| formula | symmetry | lab value | functional | remark | result |
|---|---|---|---|---|---|
| Ba4CCaCu2O9 | Amm2 | - | r2SCAN meta-GGA | Its Cu is formally divalent, but has no moment here. Opposed spins weren't tried, and may lie lower and have a far wider gap, so this state and its values may be false | effective hole mass along the crystallographic c axis 3.7 mₑ; effective hole mass parallel to b 3.8 mₑ; hole effective mass along the a axis 19 mₑ |
| Bi2Ca4O9 | P-3c1 | - | r2SCAN meta-GGA | - | valence-band hole effective mass within the ab plane 5.1 mₑ; effective hole mass along the crystallographic c axis 2.6 mₑ |
| Ca3TeO4Br2 | Amm2 | - | r2SCAN meta-GGA | - | effective hole mass parallel to b 2.4 mₑ; hole effective mass along the a axis 2.8 mₑ; effective hole mass along the crystallographic c axis 11 mₑ |
| Ba2FO3Ti | P4/nmm | - | r²SCAN+U | - | valence-band hole effective mass within the ab plane 5.8 mₑ |
| C10H4Cl6N2 | C2/c | - | r²SCAN+rVV10 | - | effective hole mass parallel to b 0.98 mₑ; effective hole mass along the crystallographic c axis 6.0 mₑ |
| beta-NaFeO2-type zinc germanium nitride | - | - | r2SCAN meta-GGA | - | hole effective mass along the a axis 0.77 mₑ; effective hole mass parallel to b 1.9 mₑ; effective hole mass along the crystallographic c axis 2.4 mₑ |
| O6PaSiV | P312 | - | r2SCAN meta-GGA | - | valence-band hole effective mass within the ab plane 11 mₑ; effective hole mass along the crystallographic c axis 16 mₑ |
| C9H8Br2O3 | P21 | - | r²SCAN+rVV10 | - | effective hole mass parallel to b 2.0 mₑ; hole band mass in a direction inclined at 5° to [100] 7.6 mₑ; valence-band hole effective mass at an angle of 5° to the reciprocal axis c* 14 mₑ |
| Cu2Au2Se7 | P-1 | - | r²SCAN+rVV10 | - | hole effective mass mh* at 10° to the [101] axis 0.47 mₑ; hole effective mass mh* at 19° to the [110] axis 1.1 mₑ; hole effective mass mh* at 18° to the [1−1−1] axis 2.6 mₑ |
| TlBr | Cmcm | TlBr (cubic, Pm-3m): hole mass = 0.7 m_e (polaron) | r²SCAN+rVV10 | - | effective hole mass along the crystallographic c axis 0.34 mₑ; hole effective mass along the a axis 0.56 mₑ; effective hole mass parallel to b 0.81 mₑ |
| Br3La3N2 | Cmcm | - | r²SCAN+rVV10 | - | hole effective mass along the a axis 1.1 mₑ; effective hole mass along the crystallographic c axis 8.2 mₑ |
| In2ZrBr4Cl2 | C2/m | - | r²SCAN+rVV10 | - | hole effective mass at 19° from the c axis 0.50 mₑ; mh at 19° to the (100) plane normal 0.56 mₑ; effective hole mass parallel to b 2.4 mₑ |
| MgMnO12V4 | C2 | - | r²SCAN+U | - | hole band mass in a direction inclined at 3° to [100] 2.6 mₑ; effective hole mass parallel to b 4.9 mₑ; valence-band hole effective mass at an angle of 3° to the reciprocal axis c* 31 mₑ |
| Np3O12PtTl2 | R-3m | - | r2SCAN meta-GGA | - | valence-band hole effective mass within the ab plane 1.8 mₑ; effective hole mass along the crystallographic c axis 3.1 mₑ |
| KLaFe(CN)6 (potassium lanthanum hexacyanoferrate(II)) | P-31c | - | r2SCAN meta-GGA | - | valence-band hole effective mass within the ab plane 18 mₑ; effective hole mass along the crystallographic c axis 3.0 mₑ |
| Rb2AcSbTe4 | P2/m | - | r²SCAN+rVV10 | - | hole effective mass along the a axis 0.60 mₑ; effective hole mass parallel to b 1.5 mₑ; effective hole mass along the ab-plane normal 42 mₑ |
| C18H12N6NiS4 | P-1 | - | r²SCAN+rVV10 | - | hole effective mass mh* at 21° to the [10−1] axis 19 mₑ; hole effective mass mh* at 20° to the [111] axis 26 mₑ; hole effective mass mh* at 14° to the [1−11] axis 43 mₑ |
| Br6RbSnV | P312 | - | r²SCAN+U+rVV10 | - | valence-band hole effective mass within the ab plane 10 mₑ |
| Br3ClCs6F2 | C2/m | - | r²SCAN+rVV10 | - | effective hole mass parallel to b 5.7 mₑ; hole effective mass along the a axis 7.9 mₑ; effective hole mass along the ab-plane normal 24 mₑ |
| CKLiMnO7P | P21 | - | r²SCAN+U | - | effective hole mass parallel to b 4.8 mₑ; hole effective mass along the a axis 31 mₑ |
| MnTe5Zn4 | I-4 | - | r²SCAN+rVV10 | - | valence-band hole effective mass within the ab plane 0.73 mₑ; effective hole mass along the crystallographic c axis 0.63 mₑ |
| ErHo2K3Se6 | C2/m | - | r²SCAN+rVV10 | - | hole effective mass along the a axis 0.49 mₑ; effective hole mass parallel to b 0.49 mₑ; effective hole mass along the ab-plane normal 3.0 mₑ |
| CuGaSe4Sn | I-4 | - | r²SCAN+rVV10 | - | valence-band hole effective mass within the ab plane 0.83 mₑ; effective hole mass along the crystallographic c axis 0.85 mₑ |
| CoLaNaO6W | P21 | - | r²SCAN+U | - | hole effective mass mh* at 7° to the [10−1] axis 3.6 mₑ; effective hole mass parallel to b 7.7 mₑ; hole effective mass mh* at 27° to the [101] axis 23 mₑ |
| B4FeNa3O9 | P21/m | - | r²SCAN+U | - | effective hole mass parallel to b 3.4 mₑ; hole effective mass along the a axis 42 mₑ |
| CaClLiMoO4 | P21/m | - | r2SCAN meta-GGA | - | effective hole mass parallel to b 6.5 mₑ; hole effective mass along the a axis 15 mₑ; effective hole mass along the ab-plane normal 34 mₑ |
| C17H15BrN2O2 | P-1 | - | r²SCAN+rVV10 | - | effective mass of holes at 3° to the b-axis 7.5 mₑ; hole band mass in a direction inclined at 6° to [100] 31 mₑ |
| B2Ba2CdO6 | C2/m | - | r2SCAN meta-GGA | - | effective hole mass parallel to b 0.74 mₑ; hole band mass in a direction inclined at 2° to [100] 4.7 mₑ; valence-band hole effective mass at an angle of 2° to the reciprocal axis c* 8.7 mₑ |
| Br6Ga2ScTl | R3 | - | r²SCAN+rVV10 | - | valence-band hole effective mass within the ab plane 0.84 mₑ; effective hole mass along the crystallographic c axis 1.6 mₑ |
| Ca3I2Sn | Immm | - | r²SCAN+rVV10 | - | hole effective mass along the a axis 0.18 mₑ; effective hole mass parallel to b 1.2 mₑ; effective hole mass along the crystallographic c axis 2.0 mₑ |
| AsHRb2Sn | P21/m | - | r²SCAN+rVV10 | - | valence-band hole effective mass at an angle of 2° to the reciprocal axis c* 0.30 mₑ; effective hole mass parallel to b 1.3 mₑ; hole band mass in a direction inclined at 2° to [100] 1.8 mₑ |
| Cl6KSr2Tl | R3 | - | r²SCAN+rVV10 | - | valence-band hole effective mass within the ab plane 6.7 mₑ; effective hole mass along the crystallographic c axis 4.0 mₑ |